DFT results

Formula & Case & Method & Remark & Result \\
\hline
HfO2 (polar orthorhombic Pca2₁) doped with Nd on 6.25% of the cation sublattice and charge-balanced by vacancies on 1.56% of O sites & σ = 0, Hf30Nd2O63 SQS (one configuration), monodomain, direction 1 = longest axis, direction 3 = +P defined from the fluorite structure & GGA-PBEsol & not checked against measurements & e33 -1.42 C m⁻²; e31 -1.48 C m⁻²; e32 -1.45 C m⁻²; e15 -0.24 C m⁻²; e24 0.64 C m⁻² \\
Ga- and Ta-codoped o-Hf0.5Zr0.5O2 (Pca2₁), Ga at 6.25% and Ta at 6.25% of the cation sublattice & stress-free, Hf14Zr14Ga2Ta2O64 SQS supercell, one configuration & r2SCAN+rVV10 & - & mean BEC of Ga 3.62 e; mean BEC of Hf 5.25 e; mean BEC of Zr 5.32 e; mean BEC of Ta 6.21 e; mean BEC of O -2.62 e \\
Pd at the Σ11 (113)[1-10] symmetric tilt grain boundary in fcc Cu & substituting for Cu 1.2 Å from the boundary plane, one solute atom per 0.85 nm² & r²SCAN & this method missed its lab check & E_seg vs. substitutional solute in bulk Cu (E_seg < 0: segregation favored) -0.02 eV \\
surface reaction SiH3* → SiH2* + H* on the Si-terminated PtSi(011) surface (axes b < a < c) & - & harmonic transition-state theory on rev-vdW-DF2 & this method missed its lab check on barriers; the saddle has no imaginary mode on a rigid slab & base-10 logarithm of the forward reaction rate constant in s⁻¹ at 200 °C 4.3; base-10 logarithm of the forward reaction rate constant in s⁻¹ at 300 °C 5.6; base-10 logarithm of the forward reaction rate constant in s⁻¹ at 400 °C 6.5; log10 of the backward rate constant in site⁻¹ s⁻¹ at 300 °C and unit coverages 4.1 \\
H_i in a melt-quenched a-InGaZnO4 model, dT/dt = -270 K/ps during the quench & model 2 (168 atoms/cell) & r2SCAN + transition-state theory & a learned potential made the glass; the activation energy is too high, to judge by measurements & log10 of the defect diffusion coefficient in cm²/s at 200 °C, with the Fermi level at the CBM and trapping at charge -1 -17.1; log10 of the defect diffusion coefficient in cm²/s at 400 °C, with the Fermi level at the CBM and trapping at charge -1 -12.4 \\
clean TiN (100) facet & reaction RuCp2 → Ru(C5H5)* + C5H5* (RuCp2 = bis(cyclopentadienyl)ruthenium), 1.16 nm² supercell & rev-vdW-DF2//r2SCAN+rVV10 & not checked against measurements & E(adsorbed products) − E(separated reactants) -1.37 eV \\
amorphous In-Ga-Zn-O (In:Ga:Zn = 5:1:6) & O atom (bonded to 2 In and 1 Zn; 2.79 Å from the defect) at an O vacancy (charge 0; the missing O was bonded to 1 In, 1 Ga and 1 Zn; nearest metals Ga at 1.5 Å, Zn at 1.7 Å, In at 2.4 Å, Zn at 3.2 Å and In at 3.7 Å) & r²SCAN & such values missed their lab check; a learned potential made the glass & C_Q (e²qQ/h) of ¹⁷O 5.28 MHz; η (EFG) 0.36 \\
P in place of one Al atom 2.1 Å below the Al/Co-terminated CoAl(110) surface & - & r2SCAN+rVV10 on rescaled rev-vdW-DF2 geometries & the same calculation in rev-vdW-DF2 missed its lab check on pure metals; the slab may have a lower magnetic state & ΔE_sub (P from PH3(g) − 3/2 H2(g), Al to Al(s)) -0.09 eV; segregation energy relative to the equivalent site 4.1 Å below the surface (negative if this site is favored) -0.62 eV \\
I in place of one Si atom in the top plane of the Co/Si-terminated CoSi2(110) surface & I relaxes off the site & rev-vdW-DF2 & this method missed its lab check on pure metals & substitution energy of I for Si (I referenced to gas-phase HI minus ½ H2, Si to solid Si) -0.53 eV; segregation energy relative to the equivalent site 3.8 Å below the surface (negative if this site is favored) -3.91 eV \\
gas-phase reaction ReO3(NH2) → ReO3 + NH2 & - & r2SCAN-D4//PBE0-D3(BJ) & not checked against measurements & reaction enthalpy for bond cleavage at 298 K 387.0 kJ mol⁻¹ \\
4H-CSi & boron at the carbon position next to boron at the carbon position, 4H polytype, charge -1, spin 1/2, on the quasi-cubic site of C and the quasi-cubic site of C, about Cs symmetry, nucleus: Si with 2 C at 1.87 to 1.88 Å and 2 B at 1.96 Å, 1.96 Å from the atom with the most spin & PBEsol on HSE06 geometries & - & site spin magnetisation (Voronoi-cell integration) 0.089 electrons \\
aqueous [Pb(NH2OH)2(H2O)3]²⁺ & roughly square pyramidal, singlet, ligand bound by 1 O on N and 1 amine N, protonated at O on N and amine N; ligand, in any protonation state: hydroxylamine & B3LYP-D4/C-PCM with no outer waters & - & maximum harmonic frequency ω_max 3841 cm⁻¹ \\